Calculated properties

AcAgOSe (No. 129) was studied in CAM-B3LYP (remark: without LO-TO splitting), where its highest-frequency Γ mode without LO–TO splitting equals 436 cm⁻¹. InGa4N3As2 (No. 160) was studied in HSE06, where its calculated Eg equals 0.0 eV. Cs4AuHCl2 (No. 10) was studied in HSE06, where its lowest zone-center optical phonon frequency (negative if imaginary) equals 24.50 cm⁻¹. Li2BaSe2 (I4/mmm) was studied in PBEsol (remark: doubtful), where its conduction-band effective mass equals 0.43 m_0. Within r²SCAN, InScAl3N5 (R3m) is found to have a lowest zone-center optical phonon frequency (negative if imaginary) of 71.28 cm⁻¹, a one-third of the trace of the high-frequency dielectric tensor of 5.247 and a long-wavelength refractive index n∞ averaged over polarisation directions of 2.291. KIBr2 (P63/mmc) was studied in WC, where its atomic volume equals 49 Å³ per atom. Within HSE06, Zr5Nb3Pd2 (No. 38) (remark: doubtful: it relaxed to a cell whose proportions differ from the given one's by over 8%) is found to have an atomic volume of 20 Å³ per atom. Hf2Sn (No. 65) (+1% equibiaxial strain in (100)) was studied in PET-OMat-S (machine-learned potential), where its lowest zone-center optical phonon frequency (negative if imaginary) equals 84.21 cm⁻¹. indium antimonide (No. 63) (+1.2% equibiaxial strain in (010)) was studied in r2SCAN-L, where its electronic DOS in a window of about ±0.4 eV centered on the Fermi energy equals 0.416 states/eV per atom, its strain-induced change in total energy equals 0.926 meV per atom and its mean in-plane normal stress in the tension-positive convention equals 0.783 GPa. Within MACE-MPA-0 (machine-learned potential), Ga2AlP2Sb (Imm2) is found to have an atomic volume of 23 Å³ per atom. Within r²SCAN, Ca2SiGeO6 (No. 225) is found to have a conduction-band effective mass of 0.32 m_0. ilmenite-type zinc metagermanate was studied in HSE06, where its calculated minimum vertical band gap equals 4.635 eV. scandium tantalate (No. 119) was studied in PBEsol, where its polycrystalline transverse sound velocity equals 3.007 km s⁻¹ and its Debye temperature derived from elastic moduli equals 427.9 K. La2C2P4ClF (No. 6) was studied in PBEsol (remark: without LO-TO splitting), where its highest-frequency Γ mode without LO–TO splitting equals 1274 cm⁻¹. SrSbS2Cl (C2/m) was studied in DD-r2SCANH, where its calculated minimum vertical band gap equals 2.774 eV. Within PET-OMat-S (machine-learned potential), Ca3NbVO8 (No. 8) (remark: doubtful: the cell and its end members may not have kept one structure) is found to have a formation energy referenced to the C2/m phases of Ca3V2O8 and Ca3Nb2O8 of 9.518 meV per atom. GaBr2I (No. 194) was studied in r²SCAN, where its lattice parameter a equals 4.682 Å, its c-axis lattice parameter equals 17.24 Å, its ρ_calc equals 3.618 g/cm^3, its mean distance to the closest neighbouring atom equals 2.828 Å, its distance from gallium to the closest atom in its first coordination shell equals 3.132 Å and its maximum distance from Ga to its first-shell neighbors equals 3.132 Å. MgZn3Se2Te2 (No. 156) (-2.4% equibiaxial strain in (0001)) was studied in HSE06, where its lowest zone-center optical phonon frequency (negative if imaginary) equals 30.39 cm⁻¹. Within PBE0, Cd2SiGePAs3 (No. 1) (in the Zn2SiGePAs3 lattice) is found to have a calculated minimum vertical band gap of 2.565 eV. L12 Fe3Al (Pm-3m) was studied in r²SCAN, where its total magnetic moment per atom equals 1.8 μB per atom. In experiments on Fe3Al (Fm-3m), the saturation moment per atom is 1.3 μB. Within rev-vdW-DF2, SiSSe (Cmmm) (at 2 GPa) (remark: without LO-TO splitting) is found to have a highest-frequency Γ mode without LO–TO splitting of 576 cm⁻¹. ScZrRuAu (No. 99) (in the ScZrRuRh lattice) was studied in PBEsol, where its electronic DOS in a window of about ±0.2 eV centered on the Fermi energy equals 0.644 states/eV per atom, its directionally averaged bare plasma frequency equals 5.031 eV, its ħω_p,ab equals 4.873 eV, its free-carrier plasma energy in the c direction equals 5.332 eV, its orientation-averaged ρλ product equals 10.40 10⁻¹⁶ Ω m² and its basal-plane ρλ equals 11.01 10⁻¹⁶ Ω m². Pt2CuSi (No. 123) was studied in PBEsol (remark: without LO-TO splitting), where its highest-frequency Γ mode without LO–TO splitting equals 340 cm⁻¹. sodium hexafluorostannate (No. 162) was studied in r²SCAN, where its lowest zone-center optical phonon frequency (negative if imaginary) equals 72.60 cm⁻¹, its one-third of the trace of the high-frequency dielectric tensor equals 1.957, its long-wavelength refractive index n∞ averaged over polarisation directions equals 1.399 and its signed birefringence (nε − nω) equals 0.002.